hydroxylated α-cristobalite SiO2(101) (4.9 OH/nm², single silanols), etch step (*O)3TiF + HF(g) + H2O(g) → (*O)2TiF2···*OH + H2O(g) (HF adding across the Ti-O back bond, with H2O as the proton's relay; Ti in place of the reacting Si atom), 1.63 nm² cell by r²SCAN+rVV10 => E_HOMO − E_vac of the slab (after the step, any gaseous product desorbed) -8.34 eV, bottom of the slab's unoccupied states relative to vacuum at the end of the step, with any evolved gas removed -3.97 eV, outward surface dipole change per cell from before to after the step, with any gas-phase product removed -0.20 e Å
clean Si(111)-2×2 with adatoms, reaction Ga(CH3)3(g) → Ga(CH3)2* + CH3* (dissociative adsorption; Ga(CH3)2 goes to the Si rest atom and CH3 to the Si adatom) at an adatom and the nearest rest atom (bare Si and bare Si), 1.54 nm² cell by r²SCAN+rVV10 (remark: its k-points omit Γ, so the gap may be too wide) => ε_HOMO of the starting slab relative to the vacuum level -5.13 eV, slab ε_LUMO referenced to the vacuum level (before reaction) -4.34 eV